Simulation summary

Task: estimate the r2SCAN result for an In atom (bonded to 5 O; 3.75 Å from the defect) at an O vacancy (charge +2; the missing O was bonded to 1 In and 3 Zn; nearest metals Zn at 2.2 Å, In at 2.2 Å, Zn at 2.3 Å, Zn at 2.3 Å and In at 2.8 Å) in a-InGaZnO (In:Ga:Zn = 5:1:3) (remark: such values missed their lab check, which had only other elements; a learned potential made the glass).
Answer: ¹¹⁵In quadrupolar coupling constant C_Q -135 MHz and electric field gradient asymmetry parameter 0.41

Q: What does r2SCAN give for an In atom (bonded to 6 O; 3.59 Å from the defect) at an O vacancy holding two H (charge 0; as two H on metals; the missing O was bonded to 2 In and 1 Ga; nearest metals In at 1.8 Å, In at 2.1 Å, Ga at 2.9 Å, In at 3.2 Å and In at 3.5 Å) in amorphous In-Ga-Zn oxide (In:Ga:Zn = 10:1:1) (remark: such values missed their lab check, which had only other elements; a learned potential made the glass)?
A: The ¹¹⁵In quadrupolar coupling constant C_Q is 150 MHz and the electric field gradient asymmetry parameter is 0.79.

Task: estimate the HSE06 on r2SCAN geometries result for an In atom (bonded to 5 O; 3.78 Å from the defect) at interstitial H (charge -1; as H on metal; nearest metals Ga at 1.6 Å, Ga at 2.0 Å, Ga at 2.9 Å, In at 3.0 Å and Zn at 3.3 Å) in a-InGaZnO (In:Ga:Zn = 1:3:6) (remark: such values missed their lab check, which had only other elements; a learned potential made the glass; usually not the lowest form at this charge).
Answer: ¹¹⁵In quadrupolar coupling constant C_Q -158 MHz

Q: What does LAK on r2SCAN geometries give for an In atom (bonded to 5 O and 1 H; to 6 O without the defect; 1.99 Å from the defect) at an O vacancy holding two H (charge +2; as one H on metal and a hydroxyl; the missing O was bonded to 3 In and 1 Zn; nearest metals In at 2.1 Å, In at 2.2 Å, Zn at 2.7 Å, In at 2.7 Å and Zn at 2.9 Å) in a-InGaZnO (In:Ga:Zn = 3:1:1) (remark: such values missed their lab check, which had only other elements; a learned potential made the glass)?
A: The ¹¹⁵In quadrupolar coupling constant C_Q is -135 MHz.

Q: What does r2SCAN give for an In atom (bonded to 5 O; 3.92 Å from the defect) at an O vacancy holding two H (charge +2; as one H on metal and a hydroxyl; the missing O was bonded to 3 In and 1 Zn; nearest metals In at 2.1 Å, In at 2.3 Å, Zn at 2.3 Å, In at 2.6 Å and Ga at 3.3 Å) in a-InGaZnO (In:Ga:Zn = 4:1:1) (remark: such values missed their lab check, which had only other elements; a learned potential made the glass)?
A: The ¹¹⁵In quadrupolar coupling constant C_Q is -106 MHz and the electric field gradient asymmetry parameter is 0.55.

Task: estimate the LAK on r2SCAN geometries result for an In atom (bonded to 5 O; 3.17 Å from the defect) at interstitial H (charge -1; as H on metal; nearest metals Ga at 1.6 Å, Ga at 2.0 Å, Ga at 2.9 Å, Ga at 3.0 Å and In at 3.1 Å) in non-crystalline In-Ga oxide of metal composition In:Ga = 1:2 (remark: such values missed their lab check, which had only other elements; a learned potential made the glass; usually not the lowest form at this charge).
Answer: ¹¹⁵In quadrupolar coupling constant C_Q -198 MHz

Task: estimate the LAK on r2SCAN geometries result for an In atom (bonded to 5 O at 2.04 to 2.24 Å) in amorphous In-Zn oxide (In:Zn = 5:1) (defect-free, quenched sample 4) (remark: such values missed their lab check, which had only other elements; a learned potential made the glass).
Answer: ¹¹⁵In quadrupolar coupling constant C_Q 92 MHz

Q: What does r2SCAN give for an In atom (neighbours O at 2.13, 2.16, 2.16, 2.21 and 2.22 Å; H at 1.89 Å; nearest metal In at 3.01 Å; 1.89 Å from the defect) at two interstitial H from a split H2 (charge 0; as one H on metal and a hydroxyl; the metals nearest to either H are In at 1.9 Å, In at 2.1 Å, In at 2.6 Å, In at 2.6 Å and In at 3.1 Å) in a-In₂O₃ (remark: such values missed their lab check, which had only other elements; a learned potential made the glass; includes a lasting rearrangement of the glass)?
A: The ¹¹⁵In quadrupolar coupling constant C_Q is -139 MHz and the electric field gradient asymmetry parameter is 0.31.

Q: What does r2SCAN give for an In atom (bonded to 5 O; to 6 O without the defect; 2.75 Å from the defect) at an O vacancy (charge +2; the missing O was bonded to 4 In; nearest metals In at 2.2 Å, In at 2.4 Å, In at 2.7 Å, In at 2.7 Å and In at 3.3 Å) in non-crystalline In-Ga oxide of metal composition In:Ga = 3:1 (remark: such values missed their lab check, which had only other elements; a learned potential made the glass; includes a lasting rearrangement of the glass)?
A: The ¹¹⁵In quadrupolar coupling constant C_Q is -304 MHz and the electric field gradient asymmetry parameter is 0.42.

Q: What does r2SCAN give for an In atom (with a share of the trapped electrons; neighbours O at 2.05, 2.18, 2.50 and 2.50 Å; nearest metal In at 2.72 Å; 1.36 Å from the defect) at an O vacancy holding one H (charge -1; as H on metal; the missing O was bonded to 2 In and 2 Zn; nearest metals In at 1.4 Å, In at 2.3 Å, Zn at 2.4 Å, Zn at 3.1 Å and Zn at 3.1 Å) in a-InGaZnO (In:Ga:Zn = 2:1:3) (remark: such values missed their lab check, which had only other elements; a learned potential made the glass; it may ionize in a larger cell; metals trap two of the electrons, and in HSE06 such forms are almost never as stable as charge +1)?
A: The ¹¹⁵In quadrupolar coupling constant C_Q is -406 MHz and the electric field gradient asymmetry parameter is 0.88.

Task: estimate the r2SCAN result for an In atom (bonded to 6 O; to 5 O without the defect; 2.72 Å from the defect) at an O vacancy holding one H (charge +1; as H on metal; the missing O was bonded to 2 In and 2 Ga; nearest metals Ga at 1.8 Å, Ga at 2.6 Å, In at 2.7 Å, Ga at 3.5 Å and Ga at 3.5 Å) in non-crystalline In-Ga oxide of metal composition In:Ga = 2:1 (remark: such values missed their lab check, which had only other elements; a learned potential made the glass; includes a lasting rearrangement of the glass).
Answer: ¹¹⁵In quadrupolar coupling constant C_Q -403 MHz and electric field gradient asymmetry parameter 0.52

Task: estimate the LAK on r2SCAN geometries result for an In atom (bonded to 5 O; to 6 O without the defect; 2.99 Å from the defect) at an O vacancy (charge +2; the missing O was bonded to 2 In and 1 Zn; nearest metals In at 2.1 Å, Zn at 2.4 Å, In at 3.0 Å, Zn at 3.0 Å and In at 3.2 Å) in non-crystalline In-Zn oxide of metal composition In:Zn = 2:1 (remark: such values missed their lab check, which had only other elements; a learned potential made the glass; includes a lasting rearrangement of the glass).
Answer: ¹¹⁵In quadrupolar coupling constant C_Q -164 MHz

Q: What does r2SCAN give for an In atom (bonded to 5 O; 3.68 Å from the defect) at an O vacancy (charge +2; the missing O was bonded to 2 In and 2 Zn; nearest metals Zn at 2.3 Å, In at 2.3 Å, In at 2.3 Å, Zn at 2.8 Å and Zn at 3.2 Å) in amorphous In-Ga-Zn oxide (In:Ga:Zn = 1:1:2) (remark: such values missed their lab check, which had only other elements; a learned potential made the glass)?
A: The ¹¹⁵In quadrupolar coupling constant C_Q is 176 MHz and the electric field gradient asymmetry parameter is 0.83.

Q: What does HSE06 on r2SCAN geometries give for an In atom (bonded to 5 O and 1 H; to 6 O without the defect; 2.28 Å from the defect) at an O vacancy holding one H (charge +1; as H on metal; the missing O was bonded to 2 In and 1 Ga; nearest metals Ga at 1.7 Å, In at 2.2 Å, In at 2.3 Å, In at 3.6 Å and In at 3.7 Å) in non-crystalline In-Ga oxide of metal composition In:Ga = 1:1 (remark: such values missed their lab check, which had only other elements; a learned potential made the glass)?
A: The ¹¹⁵In quadrupolar coupling constant C_Q is -292 MHz.

Task: estimate the HSE06 on r2SCAN geometries result for an In atom (with a share of the trapped electrons; neighbours O at 2.15, 2.18 and 2.33 Å; nearest metal In at 3.02 Å; 4.11 Å from the defect) at an O vacancy holding one H (charge -1; as H on metal; the missing O was bonded to 1 In, 1 Ga and 2 Zn; nearest metals Ga at 1.8 Å, Zn at 2.1 Å, In at 2.4 Å, Zn at 2.7 Å and Ga at 3.2 Å) in a-InGaZnO (In:Ga:Zn = 3:2:1) (remark: such values missed their lab check, which had only other elements; a learned potential made the glass; it may ionize in a larger cell; metals trap two of the electrons, and in HSE06 such forms are almost never as stable as charge +1; the sign means little, as η is near 1).
Answer: ¹¹⁵In quadrupolar coupling constant C_Q 229 MHz and electric field gradient asymmetry parameter 0.95

Task: estimate the HSE06 on r2SCAN geometries result for an In atom (with a share of the trapped electrons; neighbours O at 2.20, 2.25, 2.26, 2.27 and 2.38 Å; nearest metal Zn at 2.72 Å; 2.13 Å from the defect) at an O vacancy with one H 3.5 Å away (charge -1; as H on metal; the missing O was bonded to 1 In and 3 Zn; the metals nearest to the vacant site are Zn at 1.5 Å, Zn at 2.0 Å, Zn at 2.1 Å, In at 2.1 Å and In at 3.5 Å) in non-crystalline In-Zn oxide of metal composition In:Zn = 1:3 (remark: such values missed their lab check, which had only other elements; a learned potential made the glass; it may ionize in a larger cell; metals trap two of the electrons, and in HSE06 such forms are almost never as stable as charge +1; the sign means little, as η is near 1).
Answer: ¹¹⁵In quadrupolar coupling constant C_Q 176 MHz and electric field gradient asymmetry parameter 0.94

Task: estimate the LAK on r2SCAN geometries result for an In atom (with a share of the trapped electrons; neighbours O at 2.19, 2.22, 2.32 and 2.33 Å; nearest metal Ga at 2.78 Å; 2.63 Å from the defect) at interstitial H (charge -1; as a hydroxyl; nearest metals Ga at 2.4 Å, In at 2.6 Å, Ga at 2.7 Å, Ga at 2.9 Å and Ga at 2.9 Å) in non-crystalline In-Ga oxide of metal composition In:Ga = 1:5 (remark: such values missed their lab check, which had only other elements; a learned potential made the glass; metals trap two of the electrons, and in HSE06 such forms are almost never as stable as charge +1).
Answer: ¹¹⁵In quadrupolar coupling constant C_Q -359 MHz and electric field gradient asymmetry parameter 0.66

Q: What does LAK on r2SCAN geometries give for an In atom (bonded to 5 O and 1 H; to 5 O without the defect; 1.93 Å from the defect) at interstitial H (charge -1; as H on metal; nearest metals Zn at 1.6 Å, In at 1.9 Å, Zn at 2.2 Å, In at 3.2 Å and In at 3.2 Å) in amorphous In-Zn oxide (In:Zn = 1:1) (remark: such values missed their lab check, which had only other elements; a learned potential made the glass; usually not the lowest form at this charge)?
A: The ¹¹⁵In quadrupolar coupling constant C_Q is -70 MHz.

Q: What does r2SCAN give for an In atom (bonded to 5 O; 3.31 Å from the defect) at an O vacancy (charge +2; the missing O was bonded to 2 In and 2 Zn; nearest metals Zn at 2.1 Å, In at 2.2 Å, In at 2.3 Å, Zn at 2.4 Å and Zn at 3.2 Å) in a-InGaZnO (In:Ga:Zn = 5:1:6) (remark: such values missed their lab check, which had only other elements; a learned potential made the glass)?
A: The ¹¹⁵In quadrupolar coupling constant C_Q is -100 MHz and the electric field gradient asymmetry parameter is 0.59.

Task: estimate the r2SCAN result for an In atom (bonded to 6 O; 3.88 Å from the defect) at an O vacancy holding two H (charge 0; as two H on metals; the missing O was bonded to 2 In and 2 Zn; nearest metals In at 2.0 Å, Zn at 2.0 Å, Zn at 2.2 Å, In at 2.7 Å and Ga at 3.3 Å) in a-InGaZnO₄ (cooling rate 3 K/ps) (remark: such values missed their lab check, which had only other elements; a learned potential made the glass; the sign means little, as η is near 1).
Answer: ¹¹⁵In quadrupolar coupling constant C_Q 125 MHz and electric field gradient asymmetry parameter 0.96

Task: estimate the LAK on r2SCAN geometries result for an In atom (bonded to 5 O; 3.36 Å from the defect) at interstitial H (charge -1; as a hydroxyl; nearest metals Zn at 2.5 Å, In at 2.7 Å, In at 2.8 Å, In at 3.0 Å and Zn at 3.1 Å) in a-InGaZnO (In:Ga:Zn = 2:1:2) (remark: such values missed their lab check, which had only other elements; a learned potential made the glass; metals trap two of the electrons, and in HSE06 such forms are almost never as stable as charge +1; includes a lasting rearrangement of the glass).
Answer: ¹¹⁵In quadrupolar coupling constant C_Q -66 MHz

Task: estimate the r2SCAN result for an In atom (bonded to 6 O; 3.67 Å from the defect) at an O vacancy holding two H (charge 0; as two H on metals; the missing O was bonded to 1 In and 2 Ga; nearest metals In at 1.9 Å, Ga at 2.0 Å, Ga at 2.5 Å, Ga at 3.2 Å and Ga at 3.6 Å) in a-InGaZnO (In:Ga:Zn = 2:3:1) (remark: such values missed their lab check, which had only other elements; a learned potential made the glass; includes a lasting rearrangement of the glass).
Answer: ¹¹⁵In quadrupolar coupling constant C_Q 192 MHz and electric field gradient asymmetry parameter 0.19

Q: What does r2SCAN with semicore states give for an In atom (bonded to 6 O at 2.12 to 2.42 Å) in a-InGaZnO (In:Ga:Zn = 1:4:1) (defect-free, melt-quenched sample 3) (remark: such values missed their lab check, which had only other elements; a learned potential made the glass)?
A: The ¹¹⁵In quadrupolar coupling constant C_Q is -105 MHz.